(102) GaInMgTe4 surface [I-4, No. 82] | r2SCAN+rVV10 | surface energy 0.5 J/m²
(11-20) Al6IrLi3Ru2 surface [P-3m1, No. 164] | r2SCAN meta-GGA | surface energy 1.5 J/m²
(120) B7F64FeSb8 surface [Pm, No. 6] | r2SCAN+rVV10 (remark: perhaps lowered by a distortion) | surface energy 0.1 J/m²
(0001) Cd2F6Hg surface [P-3m1, No. 164] | r2SCAN+rVV10 | surface energy 0.6 J/m²
(112) ordered Hf0.25Zr0.75O2 surface [P-42m, No. 111] | r2SCAN meta-GGA | surface energy 1.3 J/m²
(001) CaHK3O8P2 surface [C2/m, No. 12] | r2SCAN meta-GGA | surface energy 0.5 J/m²
(102) chalcopyrite copper aluminum telluride surface | r2SCAN meta-GGA | surface energy 0.5 J/m²
(110) W5Si3-type pentavanadium trisilicide surface | r2SCAN meta-GGA | surface energy 2.8 J/m²
(10-2) Ge3Lu8O20Ru surface [P1, No. 1] | r2SCAN meta-GGA | surface energy 1.1 J/m²
Cs2Cd3S4 [Pnma], (100) surface | r2SCAN+rVV10 (remark: may be polar) | surface energy 0.6 J/m²
(111) As2Mn surface [Pa-3, No. 205] | r2SCAN meta-GGA | surface energy 0.8 J/m²
(10-11) As2MoNa surface [P-6m2, No. 187] | r2SCAN+rVV10 | surface energy 0.7 J/m²
(110) Ba2O5Sc2 surface [Ima2, No. 46] | r2SCAN meta-GGA (remark: may be polar) | surface energy 1.6 J/m²
(001) RuTeZr surface [P4/nmm, No. 129] | r2SCAN meta-GGA | surface energy 0.1 J/m²
(01-12) F42Mg7PoSi6 surface [R-3, No. 148] | r2SCAN meta-GGA | surface energy 0.8 J/m²
(10-2) B2Na6O7 surface [P-1, No. 2] | r2SCAN meta-GGA | surface energy 0.5 J/m²
(111) CaCu5O12V2 surface [Pn-3, No. 201] | r2SCAN meta-GGA | surface energy 1.0 J/m²
CoNi2 [Immm], (015) surface | r2SCAN meta-GGA | surface energy 2.5 J/m²
ScMg2Rh2 [I4/mmm], (001) surface | r2SCAN meta-GGA | surface energy 0.6 J/m²
(01-15) Bi4CuMg2NiSm2 surface [R3m, No. 160], no spin | r2SCAN+rVV10 | surface energy 0.9 J/m²
(11-23) CoOs3Si4 surface [R3, No. 146] | r2SCAN meta-GGA | surface energy 2.2 J/m²
Ti2BN [Cm], (20-1) surface | r2SCAN meta-GGA | surface energy 2.6 J/m²
(20-23) Fe4ScTa surface [P-6m2, No. 187] | r2SCAN meta-GGA | surface energy 2.6 J/m²
(011) O13Ta4Zn3 surface [P-1, No. 2] | r2SCAN meta-GGA | surface energy 0.8 J/m²
(0001) Ni23Y6 surface [R3m, No. 160] | r2SCAN meta-GGA | surface energy 1.6 J/m²
PbTi3O7 [P21/m], (101) surface | r2SCAN meta-GGA | surface energy 0.7 J/m²
CuNiO2 [I41/amd], (001) surface | r2SCAN meta-GGA | surface energy 0.6 J/m²
(104) Ni2Si2Y surface [I4/mmm, No. 139], no spin | r2SCAN meta-GGA | surface energy 1.7 J/m²
(110) tetragonal indium monotelluride surface | r2SCAN meta-GGA (remark: may be polar) | surface energy 0.4 J/m²
Pb2AcIBrF5 [C2], (010) surface | r2SCAN+rVV10 | surface energy 0.1 J/m²
sudburyite (palladium antimonide) [P63/mmc, No. 194], (20-21) facet | r2SCAN+rVV10 | surface energy 1.0 J/m²
(0001) Ac2CuGa3 surface [P6/mmm, No. 191] | r2SCAN meta-GGA | surface energy 1.2 J/m²